Computed values

triclinic Nb₆O in P1̄ by r2SCAN → volume 16.4 Å³ per atom
tetragonal Ir₂Mn in I4/mmm by r2SCAN → volume 13.8 Å³ per atom
rhombohedral Hf₄Sc₃N₈ in R3̄m by r2SCAN → volume 12.2 Å³ per atom
monoclinic IrPt₄NiCu₄Te₁₁I₄ in C2/m by r2SCAN+rVV10 → volume 26.2 Å³ per atom
tetragonal OsRuLaSi₂ in P4/nmm by r2SCAN → volume 17.7 Å³ per atom
tetragonal Pt₂Fe₅ in I4/mmm by r2SCAN → volume 12.9 Å³ per atom
orthorhombic CrVP in Pnma by r2SCAN+rVV10 → volume 12.2 Å³ per atom
Li2InBS3 in Pnma by r2SCAN+rVV10 → volume 19.0 Å³ per atom